rev-vdW-DF2 gives CH3N(CH)N/Pt(111) a d(C_ads–Pt_surf), shortest of 2.06 Å, a d(N_ads–Pt_surf), shortest of 1.94 Å, a maximum C–H bond distance in the adsorbate of 1.10 Å, a maximum C–N bond distance in the adsorbate of 1.47 Å and a d_N–N of the adsorbed species of 1.27 Å. optB88-vdW//r2SCAN+rVV10 gives the reaction HfCl4 → HfCl3* + Cl* at a full inhibitor layer of bis(dimethylamino)dimethylsilane (bound by SiMe2(NMe2)2 → SiC4H12N* + C2H6N*; 1.3 per nm²) on clean (001) surface of C54-type TiSi2 (1.57 nm² cell) (remark: not checked against measurements; from a constrained structure, not a true saddle; other bonds change too; the slab has a lower form; the top may be a constrained point on the way into the layer) a transition-state energy referenced to the reactants at infinite separation of -0.33 eV and a shift of the transition-state energy by the inhibitor, inhibited less uninhibited surface, each at its best site of 2.88 eV. r2SCAN ΔSCF on r2SCAN+rVV10 geometries gives an F atom (bonded to B, and to Ga of the surface) of intact adsorbed BF3 on amorphous InGaZnO4 with 6.9 OH per nm² (coverage 0.86 per nm²) (remark: not checked against measurements; one small patch, and a learned potential made the glass; the surface is metastable, as it has a lower form; partly dissociated, with a bond stretched by over 18%; a bond of the surface opens) a F 1s BE shift (reference: F attached to B in BF3 vapor) of -3.81 eV, an initial-state contribution to the fluorine 1s chemical shift from fluorine bonded to boron in BF3 vapour of -1.40 eV and a F 1s core-level shift minus its initial-state part, relative to F bonded to B in gas-phase BF3 of -2.41 eV. r2SCAN+rVV10 predicts that Pd/Ta(110) surface alloy with 0.25 ML Pd in the top layer (remark: the added element's arrangement is assumed) has a d-band centroid of outermost-layer Pd measured from the Fermi level of -3.00 eV and a d-band centroid of outermost-layer Ta measured from the Fermi level of 1.03 eV. rev-vdW-DF2 predicts that decomposition of adsorbed SiH2OH to adsorbed SiH2 and adsorbed OH on the Ru(10-15) surface (remark: this method missed its lab check; a bond is so stretched that an adsorbate may be little more than its pieces; the barrier may be far too high, as the path may not begin at the reactant's lowest pose) has a reaction barrier measured from the adsorbed reactant of 1.02 eV. r2SCAN on HSE06 geometries gives a cobalt atom occupying a silicon lattice site in 4H-silicon carbide (P63mc) (4H polytype, charge -1, spin 2, on the hexagonal site of Si, about Cs symmetry, nucleus: Si with 4 C at 1.84 to 1.90 Å, 3.08 Å from the atom with the most spin) (remark: the ground state is unsure; the isotropic part lacks core polarization) a ²⁹Si isotropic hf coupling (Axx + Ayy + Azz)/3 of -3.14 MHz and a ²⁹Si dipolar hyperfine coupling T (A∥ = a_iso + 2T) of -0.77 MHz. r2SCAN gives a regular Si-N bond near the interface of nitrided SiO2 on Si(001) (1.5 Å into the amorphous SiO2 from interface 1, total charge 0, reaction: Si-N + H2 → Si-H + H-N) (remark: one path at one site in one model; may include a change elsewhere in the stack; not checked against measurements) a back-reaction barrier, Eb,rev of 1.79 eV. optB88-vdW//rev-vdW-DF2 predicts that SiClN(C(CH3)(NCH3))(CH3) adsorbed on Ru/Si-terminated CsCl-type RuSi(110) (remark: the same calculation in rev-vdW-DF2 missed its lab check) has a formation energy against CH4(g), NH3(g), SiH4(g), HCl(g) and H2(g) of 1.13 eV. PBE0-D3(BJ) predicts that the gas-phase reaction Nb(OMe)5 → Nb(OMe)4 + OMe has a Nb-O internuclear distance to the outgoing ligand in the undissociated reactant of 1.914 Å, a total WMBO to the leaving ligand of 0.88, an inverse compliance constant of the breaking bond of 291 N/m, a total Bader charge of the departing ligand in the reactant complex of -0.58 e and an electronic bond dissociation energy without fragment relaxation of 442 kJ mol⁻¹. a mean-field microkinetic model on optB88-vdW//rev-vdW-DF2 (worse than guessing on published processes) gives thermal-mode ALD Ir on Ir(211) (precursor: Ir(2,4-pentanedionate)(CO)2, co-reactant: SiH4) (doses: 10 Pa for 2 s then 100 Pa for 10 s, with 5 s purges, acac: acetylacetonate) (remark: this model missed its lab check; every site acts as a step edge in the model; the precursor already loosens a ligand as it lands; the model has no sink for the precursor's carbon, so any that stays limits growth; no growth of Ir, with solid SiC favoured; that may be false, as this functional puts deposition too far uphill) a net growth per cycle of iridium at a deposition temperature of 100 °C of 0.00 atoms/nm². BEEF-vdW on rescaled rev-vdW-DF2 geometries predicts that In in place of one Nb atom 1.2 Å below the Si-terminated NbSi2(10-12) surface (In relaxes off the site) (remark: the same calculation in rev-vdW-DF2 missed its lab check on pure metals) has a formation energy of substitutional In at the Nb site relative to InH3(g) − 3/2 H2(g) and Nb(s) of -0.49 eV and an E_seg (vs. equivalent site 4.1 Å deep, negative when this site is preferred) of -2.86 eV. PBEsol ΔSCF on r2SCAN+rVV10 geometries gives a C atom (in a molecule with no bond to the surface; bonded to H, 2 C and Zr; one of 5 alike) of intact adsorbed ZrCp(NMe2)3 on amorphous SiO2 bearing 4.1 OH groups per square nanometer (coverage 0.69 per nm²) (remark: not checked against measurements; one small patch, and a learned potential made the glass; the surface is metastable, as it has a lower form; at best metastable, as a reacted form is lower) a core-level C 1s binding-energy shift (relative to C bonded to H, 2 C and Zr in gaseous ZrCp(NMe2)3) of 0.64 eV. PBEsol on r2SCAN geometries gives an additional tungsten atom in the amorphous Cu50Ta50 matrix (relaxed from the largest voids, mean over sites) (remark: not checked against measurements; a learned potential made the glass) a dissolution energy relative to bulk W of 1.22 eV and a transition-state solution energy for the easiest hop, relative to bulk tungsten of 2.48 eV. RPBE//rev-vdW-DF2 gives the reaction 3 [Al(N(CH3)2)3]2(g) + Ru(CO)4(g) → RuAl6(s) + 9 HN(CH3)2(g) + 9 CH3NCH2(g) + 4 CO(g) (remark: this method missed its lab check, putting depositions too far uphill) a reaction energy (electronic) of 13.22 eV, a ΔG_rxn (200 °C, each gas at 1 bar) of -2.25 eV, a ΔG_rxn (300 °C, each gas at 1 bar) of -5.20 eV and a ΔG_rxn (400 °C, each gas at 1 bar) of -8.14 eV. PBE0-D3(BJ) gives the gas-phase reaction Ti(NMe2)4 + HF → TiF(NMe2)3 + HNMe2 an absolute wavenumber of the transition state's imaginary normal mode of 261 1/cm, a breaking F-H bond length in the transition state of 1.121 Å, a breaking Ti-N bond length in the transition state of 2.076 Å, a forming N-H bond length in the transition state of 1.291 Å and a forming Ti-F bond length in the transition state of 2.772 Å. r2SCAN on r2SCAN+rVV10 geometries predicts that one H2O molecule in vitreous Ga2O3 (at one cell's lowest site, centred 2.24 Å from the nearest atom of the undisturbed glass, closest contact H to O 1.45 Å) (remark: not checked against measurements; a learned potential made the glass; bonds of the glass change; for the intact gas, which may also react with the glass; a lower site may be missing) has an E(host + dissolved gas) − E(host) − E(free gas) of -0.23 eV. ωB97M-V//ωB97X-D3(BJ) gives gaseous CClBr2 (name: dibromochloromethyl radical) a C 2p weight in the hole orbital created by vertical ionization of 46 %, a Br 4p weight in the hole orbital created by vertical ionization of 31 %, a Cl 3p weight in the hole orbital created by vertical ionization of 14 %, a fraction of the orbital vacated by vertical ionization not spanned by the occupied free-atom shells of 5 % and an RMS radius of the orbital vacated by vertical ionization of 1.8 Å. optB88-vdW//rev-vdW-DF2 predicts that the reaction MoO2(NH)Br2* → MoO2Br2* + NH* on Mo/N-terminated β-Mo2N(001) (remark: the same calculation in rev-vdW-DF2 missed its lab check) has a reaction barrier measured from the adsorbed reactant of 1.29 eV. r2SCAN predicts that m-HfO2 (P21/c) with 25 cat.% Zr filling consecutive cation layers one by one along the polar phase's a axis (stress-free, Hf24Zr8O64 cell) has a min(apc, bpc, cpc) of 5.123 Å, a length of the middle pseudocubic axis of 5.193 Å and a largest pseudocubic lattice parameter of 5.303 Å. r2SCAN+rVV10 with PBEsol's Born charges and ε∞ gives rutile TiO2 with 2 Ti replaced by Ce in a supercell of 8 formula units (one quasi-random cell, stress-free, space group P1, the ideal rutile cell's axes a ≤ b, single domain at 0 K and fixed strain) (remark: this method missed its lab check; the rutile cell is partly reconstructed; the cell is polar, so this may be a frozen ferroelectric's response; undoped rutile TiO2 comes out much too soft) a lowest principal static k-value of 54.1, an intermediate principal static dielectric constant of 60.3 and a highest principal value of the static permittivity tensor of 75.2. LAK predicts that N_O in the W(110)/a-SiO2/W(110) stack with 1.8 excess O per nm² (9.2 Å from the electrode's outer plane at interface 1, in the amorphous SiO2, at a site bonded to 2 Si, 8.8×10¹³ per cm²) (remark: one site in one model; a lone defect's would differ; not checked against measurements) has a formation energy at the Fermi energy of the electrode, using N2 and O2 molecules as chemical potential references of 4.43 eV. r2SCAN+rVV10 predicts that a stack of α-In2Se3 (fourfold side down), α-In2Se3 (fourfold side down) and α-In2Se3 (fourfold side up) (bottom to top) in AbBcA BaAcB AcBbA stacking (sites lettered from the bottom, anions in capitals) (remark: not checked against measurements; rough, as the gap is nearly or fully closed) has a perpendicular separation of neighbouring atomic planes across the gap between layers 1 and 2 from the bottom of 3.107 Å and a perpendicular separation of neighbouring atomic planes across the gap between layers 2 and 3 from the bottom of 3.018 Å. r2SCAN gives Al solute at the Σ9(114)[1-10] STGB in bcc Mo (substituting on the most open Mo site, one solute atom per 0.84 nm²) (remark: this method missed its lab check) an impurity segregation energy with respect to the substitutional position in bulk Mo (negative = attractive) of -0.18 eV. rev-vdW-DF2 gives Al/Ni-terminated NiAl(110) with adsorbed COOH a d(O_ads–Al_surf), shortest of 1.89 Å, a d(C_ads–Ni_surf), shortest of 1.89 Å, a d(C_ads–Al_surf), shortest of 2.51 Å, a maximum O–C bond distance in the adsorbate of 1.34 Å and an internal O-H bond length of the adsorbate of 0.98 Å. LAK on r2SCAN geometries predicts that a Zn atom (bonded to 5 O; 2.54 Å from the defect) at interstitial H (charge -1; as a hydroxyl; nearest metals Zn at 2.4 Å, Zn at 2.5 Å, Zn at 2.5 Å, Zn at 2.5 Å and Zn at 2.6 Å) in amorphous In-Zn oxide (In:Zn = 1:5) (remark: such values missed their lab check; a learned potential made the glass; it may ionize in a larger cell; metals trap two of the electrons, and in HSE06 such forms are almost never as stable as charge +1) has a ⁶⁷Zn quadrupole coupling C_Q (eQV_zz/h) of 25.6 MHz. rev-vdW-DF2 predicts that an ordered monolayer of the sulfonic acid C12H26O3S (R-SO3H → RSO3* + H*, R = dodecyl, H* on a surface anion) on pristine m-ZrO2(-111) (4.51 molecules per nm², 2 per cell) (remark: this kind of calculation missed its lab check; such tilts were far too large) has a tail tilt ⟨θ⟩ from the surface normal of 39 °. PBE0-D3(BJ)//ωB97X-D3(BJ) gives gaseous CF2ClCF2Cl (name: 1,2-dichlorotetrafluoroethane) an ionization energy without geometry relaxation of 11.93 eV. a collision-limit estimate on ωB97M-V//PBE0-D3(BJ) predicts that the gas-phase reaction GaCl3(py) → GaCl3 + pyridine (py: pyridine) (remark: not checked against measurements) has an upper-limit estimate of log10(k∞ / s⁻¹) at T = 200 °C of 2.0, an upper-limit estimate of log10(k∞ / s⁻¹) at T = 300 °C of 4.8 and an upper-limit estimate of log10(k∞ / s⁻¹) at T = 400 °C of 6.7. r2SCAN on r2SCAN+rVV10 geometries gives an O atom (in C2F3O2; bonded to C, and to 3 Mg of the surface) of the adsorbed product of the step OH* + CF3COOH → O2CCF3* + H2O on hydroxyl-terminated MgO(111) with 13.1 bridging OH groups per square nanometer (coverage 1.09 per nm²) (remark: the product may have lower forms) a Bader charge on O in the ground state of -1.34 e, an O Bader charge (core-hole state, incl. hole charge) of -0.77 e and an extra electrons in the adsorbate's Bader volumes with the core hole relative to the ground state (overestimate of charge transfer) of 0.12. B2GP-PLYP-D3(BJ)//ωB97X-D3(BJ) gives In–CF3 bond cleavage in gas-phase In(CF3) (remark: not checked against measurements) a dissociation energy at 0 K of 2.43 eV. LAK + Boltzmann transport with a constant mean free path gives hexagonal MgNi3B2 (P6422) (r2SCAN structure) (remark: the same calculation in r2SCAN missed its lab check; so anisotropic that a polycrystal's value can lie far from the mean) a normal Hall coefficient at 295 K (low field along a, negative for n-type conduction) of 20.9 ×10⁻¹⁰ m³/C, an ordinary weak-field Hall coefficient at 295 K with the field along the c axis (negative for electron-like carriers) of -9.13 ×10⁻¹⁰ m³/C and a direction-averaged initial slope dρ_H/dB of the ordinary Hall resistivity at 295 K (negative if electron-like) of 10.9 ×10⁻¹⁰ m³/C. HSE06 predicts that a strontium–oxygen divacancy in antiferrodistortive strontium titanium oxide (charge +1, spin 1/2, on the O site with 4 Sr and 2 Ti at a mean 2.49 Å, about C1 symmetry, nucleus: Sr with 12 O at 2.64 to 2.96 Å, 2.94 Å from the atom with the most spin) (remark: this charge is never the stable one; some of the distortion may be the host's own; the isotropic part lacks core polarization) has an isotropic HFC of ⁸⁷Sr of 2.26 MHz and an axial hyperfine constant b(⁸⁷Sr) (with A∥ = a + 2b) of 0.16 MHz.